Simulation summary

| compound | symmetry | method | result |
|---|---|---|---|
| YGaSe2 | R-3m | r2SCAN+rVV10 shifted to the HSE06 gap | refractive index perpendicular to the c axis at 589 nm 3.24; index of refraction for c-polarized light (589 nm) 3.43 |
| Ca<sub>5</sub>Ga<sub>6</sub>O<sub>14</sub> | Cmc2<sub>1</sub>, No. 36 | r2SCAN shifted to the HSE06 gap | refractive index n<sub>a</sub> at 589 nm 1.77; b-axis refractive index at 589 nm 1.77; index of refraction for c-polarized light (589 nm) 1.79 |
| Ni3Si2O5(OH)4 | P31m | r2SCAN+U+rVV10 shifted to the HSE06 gap | refractive index perpendicular to the c axis at 589 nm 1.68; index of refraction for c-polarized light (589 nm) 1.69 |
| CrSnRuO6 | P42nm | r2SCAN+U shifted to the HSE06 gap | refractive index perpendicular to the c axis at 589 nm 2.68; index of refraction for c-polarized light (589 nm) 3.48 |
| C<sub>10</sub>H<sub>6</sub>Br<sub>4</sub>Cl<sub>2</sub>CoN<sub>2</sub> | P-4b2, No. 117 | r2SCAN+rVV10 shifted to the HSE06 gap | refractive index perpendicular to the c axis at 589 nm 1.94; index of refraction for c-polarized light (589 nm) 1.72 |
| Mg4CdS5 | I-4m2 | r2SCAN shifted to the HSE06 gap | refractive index perpendicular to the c axis at 589 nm 2.09; index of refraction for c-polarized light (589 nm) 2.10 |
| LiGd2OsO6 | P21/c | r2SCAN shifted to the HSE06 gap | n at 589 nm along the indicatrix axis 3° from the crystallographic c axis 2.28; RI at 589 nm (almost normal to the bc plane) 2.34; b-axis refractive index at 589 nm 2.42 |
| InSbO<sub>4</sub> | P2<sub>1</sub>/c, No. 14 | r2SCAN shifted to the HSE06 gap | principal refractive index at 589 nm (29° from a) 2.01; n at 589 nm along the indicatrix axis 18° from the crystallographic c axis 2.01; b-axis refractive index at 589 nm 2.03 |